Simulation summary

wurtzite Ga0.75Sc0.25N with Al on 33.3% of the cation sites (stress-free, one quasi-random Ga20Al16Sc12N48 cell, single domain) was studied in HSE06 (remark: the same calculation in r2SCAN+rVV10 missed its lab check), where its piezoelectric charge constant d33 equals 10.6 pm/V, its piezoelectric charge constant d31 equals -4.1 pm/V, its piezoelectric charge constant d15 equals -2.8 pm/V and its d33,f with in-plane substrate clamping, along c equals 6.83 pm/V.

Within LDA, wurtzite GaN with Gd on 16.7% of the cation sites (stress-free, one quasi-random Ga40Gd8N48 cell, single domain) (remark: the same calculation in r2SCAN+rVV10 missed its lab check) is found to have a piezoelectric charge constant d33 of 7.1 pm/V, a piezoelectric charge constant d31 of -3.4 pm/V, a piezoelectric charge constant d15 of -5.0 pm/V and a d33,f with in-plane substrate clamping, along c of 4.40 pm/V.

Within PBEsol, wurtzite AlN with 12.5% Mg and 4.17% Mo on the cation sublattice (σ = 0, monodomain, single SQS configuration, Al₄₀Mg₆Mo₂N₄₈) (remark: the same calculation in r2SCAN+rVV10 missed its lab check) is found to have a piezoelectric charge constant d33 of 10.5 pm/V, a piezoelectric charge constant d31 of -3.9 pm/V, a piezoelectric charge constant d15 of -3.0 pm/V and a d33,f with in-plane substrate clamping, along c of 7.36 pm/V.

Within r²SCAN+rVV10, polar orthorhombic (Pca21) HfO2 with Si on 6.25% of the cation sites, with the dopants filling adjacent cation planes in turn, normal to the polar phase's b axis (stress-free, Hf30Si2O64 cell, single domain, axis 1 the long one and 3 along the polarization as counted from fluorite) (remark: not checked against measurements; uncertain, as one strain is very soft; linear only in small strains) is found to have a piezoelectric charge constant d33 of -2.8 pm/V, a piezoelectric charge constant d31 of -4.6 pm/V, a piezoelectric charge constant d32 of -5.2 pm/V, a piezoelectric charge constant d15 of -14.4 pm/V and a piezoelectric charge constant d24 of 3.7 pm/V.

polar orthorhombic (Pca21) ZrO2 with Ba on 6.25% of the cation sites and compensating vacancies on 3.12% of the O sites (stress-free, one quasi-random Zr30Ba2O62 cell, single domain, axis 1 the long one and 3 along the polarization as counted from fluorite) was studied in r²SCAN+rVV10 (remark: not checked against measurements), where its piezoelectric charge constant d33 equals -3.1 pm/V, its piezoelectric charge constant d31 equals -1.8 pm/V, its piezoelectric charge constant d32 equals -5.9 pm/V, its piezoelectric charge constant d15 equals -4.5 pm/V, its piezoelectric charge constant d24 equals 6.1 pm/V and its d33,f with in-plane substrate clamping, along c equals -5.47 pm/V.

polar orthorhombic (Pca21) Hf0.5Zr0.5O2 with Sc on 6.25% of the cation sites and compensating vacancies on 1.56% of the O sites (stress-free, one quasi-random Hf15Zr15Sc2O63 cell, single domain, axis 1 the long one and 3 along the polarization as counted from fluorite) was studied in r²SCAN (remark: not checked against measurements), where its piezoelectric charge constant d33 equals -1.4 pm/V, its piezoelectric charge constant d31 equals -3.1 pm/V, its piezoelectric charge constant d32 equals -2.3 pm/V, its piezoelectric charge constant d15 equals -3.0 pm/V, its piezoelectric charge constant d24 equals 7.8 pm/V and its d33,f with in-plane substrate clamping, along c equals -2.98 pm/V.

Within PBEsol, wurtzite GaN with Yb on 33.3% of the cation sites (stress-free, one quasi-random Ga32Yb16N48 cell, single domain) (remark: the same calculation in r2SCAN+rVV10 missed its lab check) is found to have a piezoelectric charge constant d33 of 16.3 pm/V, a piezoelectric charge constant d31 of -6.7 pm/V, a piezoelectric charge constant d15 of -4.6 pm/V and a d33,f with in-plane substrate clamping, along c of 8.77 pm/V.

the polar o-phase of Hf₀.₅Zr₀.₅O₂ (Pca2_1) with Sn substituting 6.25% of the cations and 3.12% of the O sites left vacant without charge compensation (no applied stress, random alloy modelled by one Hf₁₅Zr₁₅Sn₂O₆₂ SQS, single-domain, axis convention: 1 the longest axis, 3 parallel to P on the fluorite-referenced branch) was studied in r²SCAN+rVV10 (remark: not checked against measurements), where its piezoelectric charge constant d33 equals -1.6 pm/V, its piezoelectric charge constant d31 equals -3.4 pm/V, its piezoelectric charge constant d32 equals -3.4 pm/V, its piezoelectric charge constant d15 equals -3.9 pm/V, its piezoelectric charge constant d24 equals 7.3 pm/V and its d33,f with in-plane substrate clamping, along c equals -3.69 pm/V.

wurtzite AlN with Zr on 12.5% of the cation sites and compensating vacancies on 4.17% of the cation sites (stress-free, one quasi-random Al40Zr6N48 cell, single domain) was studied in HSE06 (remark: the same calculation in r2SCAN+rVV10 missed its lab check), where its piezoelectric charge constant d33 equals 12.5 pm/V, its piezoelectric charge constant d31 equals -4.1 pm/V, its piezoelectric charge constant d15 equals -2.4 pm/V and its d33,f with in-plane substrate clamping, along c equals 8.97 pm/V.

Si-doped polar orthorhombic ZrO₂ (Pca2₁) with Si on 6.25% of cation sites (no applied stress, random alloy modelled by one Zr₃₀Si₂O₆₄ SQS, single-domain, axis convention: 1 the longest axis, 3 parallel to P on the fluorite-referenced branch) was studied in HSE06 (remark: not checked against measurements; the polar phase is strongly distorted; uncertain, as one strain is very soft), where its piezoelectric charge constant d33 equals -7.7 pm/V, its piezoelectric charge constant d31 equals -15.6 pm/V, its piezoelectric charge constant d32 equals -0.3 pm/V, its piezoelectric charge constant d15 equals -122.8 pm/V and its piezoelectric charge constant d24 equals 7.8 pm/V.

Within r²SCAN+rVV10, wurtzite GaN with Zn on 4.17% of the cation sites and Sn on 4.17% of the cation sites (stress-free, one quasi-random Ga44Zn2Sn2N48 cell, single domain) (remark: this method missed its lab check) is found to have a piezoelectric charge constant d33 of 2.9 pm/V, a piezoelectric charge constant d31 of -1.5 pm/V, a piezoelectric charge constant d15 of -3.5 pm/V and a d33,f with in-plane substrate clamping, along c of 2.14 pm/V.

Within HSE06, polar orthorhombic (Pca21) Hf0.75Zr0.25O2 with uncompensated vacancies on 3.12% of the O sites (stress-free, one quasi-random Hf24Zr8O62 cell, single domain, axis 1 the long one and 3 along the polarization as counted from fluorite) (remark: not checked against measurements) is found to have a piezoelectric charge constant d33 of -2.7 pm/V, a piezoelectric charge constant d31 of -3.3 pm/V, a piezoelectric charge constant d32 of -1.5 pm/V, a piezoelectric charge constant d15 of -3.0 pm/V, a piezoelectric charge constant d24 of 5.8 pm/V and a d33,f with in-plane substrate clamping, along c of -4.15 pm/V.

wurtzite Al₀.₇₅Sc₀.₂₅N with 8.33% Mg and 8.33% Hf on the cation sublattice (σ = 0, monodomain, single SQS configuration, Al₂₈Sc₁₂Hf₄Mg₄N₄₈) was studied in r²SCAN+rVV10 (remark: this method missed its lab check), where its piezoelectric charge constant d33 equals 29.3 pm/V, its piezoelectric charge constant d31 equals -10.5 pm/V, its piezoelectric charge constant d15 equals -2.5 pm/V and its d33,f with in-plane substrate clamping, along c equals 14.41 pm/V.

charge-compensated Gd/Ge co-doped polar orthorhombic ZrO₂ (Pca2_1) with Gd on 12.5% and Ge on 6.25% of cation sites and vacancies on 3.12% of O sites (no applied stress, random alloy modelled by one Zr₂₆Gd₄Ge₂O₆₂ SQS, single-domain, axis convention: 1 the longest axis, 3 parallel to P on the fluorite-referenced branch) was studied in r²SCAN (remark: not checked against measurements; the polar phase is strongly distorted; functionals disagree widely), where its piezoelectric charge constant d33 equals -2.2 pm/V and its d33,f with in-plane substrate clamping, along c equals -1.56 pm/V.

Within PBEsol, polar orthorhombic (Pca21) HfO₂ with In on 6.25% of the cation sites and Nb on 6.25% of the cation sites (no applied stress, random alloy modelled by one Hf₂₈In₂Nb₂O₆₄ SQS, single-domain, axis convention: 1 the longest axis, 3 parallel to P on the fluorite-referenced branch) (remark: not checked against measurements) is found to have a piezoelectric charge constant d33 of -2.0 pm/V, a piezoelectric charge constant d31 of -3.9 pm/V, a piezoelectric charge constant d32 of -1.6 pm/V, a piezoelectric charge constant d15 of -3.1 pm/V, a piezoelectric charge constant d24 of 8.0 pm/V and a d33,f with in-plane substrate clamping, along c of -3.64 pm/V.

Al₀.₆₇Sc₀.₃₃N:P (wurtzite, 4.17% of anion sites substituted) (σ = 0, monodomain, single SQS configuration, Al₃₂Sc₁₆P₂N₄₆) was studied in LDA (remark: the same calculation in r2SCAN+rVV10 missed its lab check), where its piezoelectric charge constant d33 equals 18.7 pm/V, its piezoelectric charge constant d31 equals -6.8 pm/V, its piezoelectric charge constant d15 equals -3.0 pm/V and its d33,f with in-plane substrate clamping, along c equals 10.85 pm/V.

Within PBEsol, wurtzite ZnO with 25% Li and 25% B on the cation sublattice (σ = 0, monodomain, single SQS configuration, Zn₂₄Li₁₂B₁₂O₄₈) (remark: the same calculation in r2SCAN+rVV10 missed its lab check) is found to have a piezoelectric charge constant d33 of 13.6 pm/V, a piezoelectric charge constant d31 of -6.7 pm/V, a piezoelectric charge constant d15 of -8.7 pm/V and a d33,f with in-plane substrate clamping, along c of 7.16 pm/V.

Within LDA, polar o-ZrO₂ with 18.8% of the cations replaced by Gd and 4.69% of the O sites left vacant as compensation (no applied stress, random alloy modelled by one Zr₂₆Gd₆O₆₁ SQS, single-domain, axis convention: 1 the longest axis, 3 parallel to P on the fluorite-referenced branch) (remark: not checked against measurements; the polar phase is strongly distorted; a more distorted form of the stress-free polar phase is lower; linear only in small strains; functionals disagree widely) is found to have a piezoelectric charge constant d33 of -2.4 pm/V and a d33,f with in-plane substrate clamping, along c of 0.06 pm/V.

wurtzite GaN with Mg on 18.8% of the cation sites and compensating vacancies on 6.25% of the N sites (σ = 0, monodomain, single SQS configuration, Ga₃₉Mg₉N₄₅) was studied in r²SCAN (remark: the same calculation in r2SCAN+rVV10 missed its lab check), where its piezoelectric charge constant d33 equals 4.1 pm/V, its piezoelectric charge constant d31 equals -2.0 pm/V, its piezoelectric charge constant d15 equals -4.0 pm/V and its d33,f with in-plane substrate clamping, along c equals 3.01 pm/V.

wurtzite GaN with Sr on 4.17% of the cation sites and Ti on 4.17% of the cation sites (stress-free, one quasi-random Ga44Sr2Ti2N48 cell, single domain) was studied in PBEsol (remark: the same calculation in r2SCAN+rVV10 missed its lab check), where its piezoelectric charge constant d33 equals 3.5 pm/V, its piezoelectric charge constant d31 equals -1.7 pm/V, its piezoelectric charge constant d15 equals -3.6 pm/V and its d33,f with in-plane substrate clamping, along c equals 2.44 pm/V.

Within LDA, polar o-ZrO₂ with 3.12% of the cations replaced by Be and 1.56% of the O sites left vacant as compensation (no applied stress, random alloy modelled by one Zr₃₁BeO₆₃ SQS, single-domain, axis convention: 1 the longest axis, 3 parallel to P on the fluorite-referenced branch) (remark: not checked against measurements; uncertain, as one strain is very soft) is found to have a piezoelectric charge constant d33 of -9.8 pm/V, a piezoelectric charge constant d31 of 4.9 pm/V, a piezoelectric charge constant d32 of -6.6 pm/V, a piezoelectric charge constant d15 of 6.0 pm/V and a piezoelectric charge constant d24 of 12.9 pm/V.

Within LDA, ytterbium-doped wurtzite GaN (16.7% of cation sites) (σ = 0, monodomain, single SQS configuration, Ga₄₀Yb₈N₄₈) (remark: the same calculation in r2SCAN+rVV10 missed its lab check) is found to have a piezoelectric charge constant d33 of 7.2 pm/V, a piezoelectric charge constant d31 of -3.2 pm/V, a piezoelectric charge constant d15 of -4.1 pm/V and a d33,f with in-plane substrate clamping, along c of 4.58 pm/V.

Within r²SCAN+rVV10, polar Pca2₁ HfO₂ with cation-site Nb and anion-site N fractions of 12.5% and 6.25% respectively (no applied stress, random alloy modelled by one Hf₂₈Nb₄O₆₀N₄ SQS, single-domain, axis convention: 1 the longest axis, 3 parallel to P on the fluorite-referenced branch) (remark: not checked against measurements) is found to have a piezoelectric charge constant d33 of -1.3 pm/V, a piezoelectric charge constant d31 of -3.5 pm/V, a piezoelectric charge constant d32 of -2.0 pm/V, a piezoelectric charge constant d15 of -3.8 pm/V, a piezoelectric charge constant d24 of 7.1 pm/V and a d33,f with in-plane substrate clamping, along c of -2.91 pm/V.

wurtzite Ga0.75Sc0.25N with Al on 8.33% of the cation sites (stress-free, one quasi-random Ga32Sc12Al4N48 cell, single domain) was studied in PBEsol (remark: the same calculation in r2SCAN+rVV10 missed its lab check), where its piezoelectric charge constant d33 equals 9.9 pm/V, its piezoelectric charge constant d31 equals -4.0 pm/V, its piezoelectric charge constant d15 equals -3.4 pm/V and its d33,f with in-plane substrate clamping, along c equals 6.23 pm/V.